Computed values

Within HSE06, Fe on Ga's site next to Zn on Ga's site in wurtzite GaN (P63mc) (net spin 4 μB at charge 0 and 5 μB at charge -1, in a metastable form at charge 0) (remark: such values missed their lab check) is found to have a relaxation energy (charge 0, from the geometry of charge -1) of 0.35 eV, a Huang Rhys factor (charge 0, from the geometry of charge -1) of 7.0, an effective phonon energy (charge 0, along the 0/-1 configuration coordinate) of 39 meV, a relaxation energy (charge -1, from the geometry of charge 0) of 0.46 eV, a Huang Rhys factor (charge -1, from the geometry of charge 0) of 8.4 and an effective phonon energy (charge -1, along the 0/-1 configuration coordinate) of 46 meV. Within HISS, Sb on Zr's site in monoclinic ZrO2 (P21/c) (net spin 0 μB at charge +1 and 1 μB at charge 0) (remark: one charge is never the lowest (negative U); such values missed their lab check) is found to have a relaxation energy (charge +1, from the geometry of charge 0) of 1.72 eV, a Huang Rhys factor (charge +1, from the geometry of charge 0) of 34, an effective phonon energy (charge +1, along the +1/0 configuration coordinate) of 47 meV, a relaxation energy (charge 0, from the geometry of charge +1) of 1.61 eV, a Huang Rhys factor (charge 0, from the geometry of charge +1) of 37 and an effective phonon energy (charge 0, along the +1/0 configuration coordinate) of 39 meV. W on Hf's site next to interstitial H in HfZrO4 (Pc) (net spin 1 μB at charge 0 and 2 μB at charge -1, in a metastable form at charge 0) was studied in DD-r²SCAN (remark: such values missed their lab check), where its relaxation energy (charge 0, from the geometry of charge -1) equals 1.12 eV, its Huang Rhys factor (charge 0, from the geometry of charge -1) equals 24, its effective phonon energy (charge 0, along the 0/-1 configuration coordinate) equals 41 meV, its relaxation energy (charge -1, from the geometry of charge 0) equals 1.15 eV, its Huang Rhys factor (charge -1, from the geometry of charge 0) equals 26 and its effective phonon energy (charge -1, along the 0/-1 configuration coordinate) equals 38 meV. Si on Hf's site next to W on Hf's site in monoclinic HfO2 (P21/c) (net spin 0 μB at charge +2 and 1 μB at charge +1) was studied in HISS (remark: such values missed their lab check), where its relaxation energy (charge +2, from the geometry of charge +1) equals 0.99 eV, its Huang Rhys factor (charge +2, from the geometry of charge +1) equals 18, its effective phonon energy (charge +2, along the +2/+1 configuration coordinate) equals 50 meV, its relaxation energy (charge +1, from the geometry of charge +2) equals 1.01 eV, its Huang Rhys factor (charge +1, from the geometry of charge +2) equals 18 and its effective phonon energy (charge +1, along the +2/+1 configuration coordinate) equals 49 meV. Within r²SCAN, the Sc_Si-O_C associate in 4H-silicon carbide (on the hexagonal site of C and the quasi-cubic site of Si, net spin 1 μB at charge 0 and 0 μB at charge -1) (remark: such values missed their lab check) is found to have a relaxation energy (charge 0, from the geometry of charge -1) of 0.61 eV, a Huang Rhys factor (charge 0, from the geometry of charge -1) of 15, an effective phonon energy (charge 0, along the 0/-1 configuration coordinate) of 37 meV, a relaxation energy (charge -1, from the geometry of charge 0) of 0.48 eV, a Huang Rhys factor (charge -1, from the geometry of charge 0) of 9.6 and an effective phonon energy (charge -1, along the 0/-1 configuration coordinate) of 44 meV. Within DD-r²SCAN, Zr on Si's site next to a vacancy of Si in α-quartz SiO2 (P3221) (net spin 0 μB at charge -2 and 1 μB at charge -3, in a metastable form at charge -2) (remark: it has rearranged away from the named sites; the same atoms are lower as another defect; a lower electronic state was found; one charge is never the lowest (negative U); an unsure charge correction; such values missed their lab check) is found to have a relaxation energy (charge -2, from the geometry of charge -3) of 3.86 eV and a relaxation energy (charge -3, from the geometry of charge -2) of 5.18 eV. The Sb_Ga defect in gallium arsenide (GaAs) (net spin 0 μB at charge +2 and 1 μB at charge +1) was studied in HISS (remark: such values missed their lab check), where its relaxation energy (charge +2, from the geometry of charge +1) equals 0.20 eV, its Huang Rhys factor (charge +2, from the geometry of charge +1) equals 10, its effective phonon energy (charge +2, along the +2/+1 configuration coordinate) equals 20 meV, its relaxation energy (charge +1, from the geometry of charge +2) equals 0.20 eV, its Huang Rhys factor (charge +1, from the geometry of charge +2) equals 10 and its effective phonon energy (charge +1, along the +2/+1 configuration coordinate) equals 19 meV. The H_i-Mg_Si associate in β-silicon nitride (net spin 1 μB at charge 0 and 0 μB at charge -1, in a metastable form at charge -1) was studied in HSE06 (remark: from an extrapolated curve; such values missed their lab check), where its relaxation energy (charge 0, from the geometry of charge -1) equals 0.74 eV and its Huang Rhys factor (charge 0, from the geometry of charge -1) equals 9.7. Within HSE06, the V_O-V_In associate in bixbyite indium oxide (Ia-3) (on the In site with 6 O neighbours at a mean 2.19 Å, net spin 1 μB at charge 0 and 0 μB at charge -1) (remark: one charge is never the lowest (negative U); such values missed their lab check) is found to have a relaxation energy (charge 0, from the geometry of charge -1) of 0.98 eV, a Huang Rhys factor (charge 0, from the geometry of charge -1) of 32, an effective phonon energy (charge 0, along the 0/-1 configuration coordinate) of 26 meV, a relaxation energy (charge -1, from the geometry of charge 0) of 1.18 eV, a Huang Rhys factor (charge -1, from the geometry of charge 0) of 35 and an effective phonon energy (charge -1, along the 0/-1 configuration coordinate) of 30 meV.